First-principles data

| compound | system | functional | remark | result |
|---|---|---|---|---|
| OH-covered amorphous SiO2 (4.1 nm⁻²) | etch step (*O)3SiF + HF(g) + NH3(g) → (*O)2SiF2 + *OH + NH3(g) (HF breaking the Si-O back bond, with NH3 as the proton's relay), four-coordinate silicon site, initial bond distances 1.59 Å to fluorine and 1.60, 1.63 and 1.63 Å to oxygen, 1.45 nm² cell | ωB97M-V//r2SCAN+rVV10 with a CCSD(T) cluster correction | not checked against measurements; a proton is already shared or passed in the adsorbed state; one patch of a glass that a learned potential made; one site of one small amorphous model; the reference surface relaxed to a lower form; the surface is metastable, as it has a lower form | co-adsorption energy of both molecules before reaction (negative if bound) -1.41 eV |
| Ge(110), with one H on each top Ge atom | etch step (*Ge)(*GeH)Ge(OH)2 + H2O(g) + H2O(g) → (*Ge)Ge(OH)3 + *GeH2 + H2O(g) (H2O breaking the Ge-Ge chain bond, with a second H2O as the proton's relay; once the site has reacted with 1 H2O), 1.36 nm² cell | HSE06-D3(BJ)//r2SCAN+rVV10 with a ωB97M-V cluster correction | not checked against measurements | co-adsorption energy of both molecules before reaction (negative if bound) -0.93 eV; reaction energy (from the separated reactants to the separated products) 0.52 eV; reaction energy (from the separated reactants to the adsorbed products, before desorption) 0.19 eV; desorption energy of the gaseous product 0.33 eV |